Crystal; Space group; System; experiment; Theory; Remark; Result
a Ga dangling bond (backed by three N) near the interface of SiO2 on the polar faces of Al0.25Ga0.75N; -; 0.6 Å into the Al0.25Ga0.75N from interface 1, the metal face, (0001), of Al0.25Ga0.75N against SiO2, total charge 0, reaction: Ga• + H2 → Ga-H + H; -; HISS; "one path at one site in one model; not checked against measurements"; reaction energy for infinitely separated reactants and products 1.07 eV
adsorbed H atom on CH2CHCH2-precovered Rh(211), CH2CHCH2 precoverage 2.8 × 10¹⁴ cm⁻²; -; 1.07 nm² surface supercell; -; rev-vdW-DF2; this method missed its lab check on clean surfaces; "H2(g)-referenced formation energy -0.44 eV; adsorption energy relative to that on the clean surface (positive = destabilized) 0.12 eV"
aluminum-doped rocksalt ZnO, dopant site fraction 8.33%, compensating cation-vacancy site fraction 4.17%; -; unstressed, disorder represented by a single Zn42Al4O48 quasirandom cell; -; PBEsol; the same calculation in r2SCAN+rVV10 missed its lab check; total energy relative to the wurtzite structure 156.6 meV per formula unit
a free-standing (101) film of 5 cation layers cut from tetragonal (P42/nmc) ZrO2; -; indexed on a 3.6 × 3.6 × 5.2 Å cell, with 4 × (O replaced by NH) on each face per 45 Å² cell; -; r2SCAN on r2SCAN+rVV10 geometries; "not checked against measurements; sensitive to the arrangement of H"; absolute vacuum-level difference between the two surfaces 0.06 eV
α-calcium fluoride; -; Br at an interstitial site (Br_i), at the global minimum of its migration energy profile; -; PBEsol; not checked against measurements; "min eig(Pij), elastic dipole tensor, q = +1, EF − E_VBM = 0 (positive for expansion) 9.7 eV; P2 (principal elastic dipole components ordered P1 ≤ P2 ≤ P3, positive = expansive), q = +1, EF = E_VBM 21.4 eV; most positive principal value of the elastic dipole tensor for charge state +1, Fermi level pinned at the VBM (positive for an expansive defect) 23.3 eV"
NiAl (nickel monoaluminide); Pm-3m; Mo randomly substituted for Ni, concentration 12% on the nickel sublattice, 6.1 per 100 sites overall; -; PBEsol; -; "mass density 6.16 g/cm3; volume change relative to the perfect crystal with the same number of lattice sites (uncertainty at least 0.5 percentage points) 4.3 %"
outdiffusion of atomic chlorine at the silicon/titanium-terminated Ti5Si3(0001) surface; -; 2.1 Cl nm⁻², initial state: lowest-energy site 2.15–4.3 Å deep, final state: lowest-energy site ≤ 2.15 Å deep; -; RPBE on rescaled rev-vdW-DF2 geometries; not checked against measurements; overall energy barrier without zero-point correction 3.05 eV
Mg; P63/mmc; (10-10) surface, 16.5 Å slab, relaxed in the 1×1 cell, cut between atomic planes 1.83 Å apart; Mg (phase not stated): work function = 3.66 eV (polycrystal, not well substantiated, photoelectric); r²SCAN; -; WF 3.70 eV
one fluorine atom introduced into the amorphous W36Si14N50 structure; -; mean of the values at each cell's most stable position; -; r²SCAN; "a most stable site has a host atom moved to another place, and a lower one may have been missed; a learned potential made the glass"; "fluorine–host closest-approach distance 1.79 angstrom; coordination of F 1.7"
reaction Al(CH3)(Cp)* → Al(Cp)* + CH3* on Al/Ru-terminated RuAl(110); -; -; -; rev-vdW-DF2; "this method missed its lab check; an adsorbate's ring lies on the surface, and has nearly left its metal"; activation energy (Ea) relative to the adsorbed reactant state 0.51 eV
cubic SrTiO3 (Pm-3m) doped with Ge on 6.25% of the Ti sites (1.0×10²¹ cm⁻³); -; neutral dopants in a periodic supercell, undoped r2SCAN lattice parameters, without SOC; -; LAK on r2SCAN geometries; not checked against measurements; "dopant-induced shift of the lowest CBM sublevel 0.042 eV; spectral weight of the lowest level formed by splitting of the conduction band edge Ec 83 %; ΔEC on doping, 2nd-lowest sublevel of the split edge 0.256 eV; unfolded spectral weight of the second-lowest component of the split conduction band minimum 11 %"
cubic SrTiO3; Pm-3m; vanadium (V, which isn't a vacancy) on Ti's site; -; r²SCAN; -; V site-projected magnetic moment inside the PAW augmentation sphere, defect charge -2 1.94 μ_B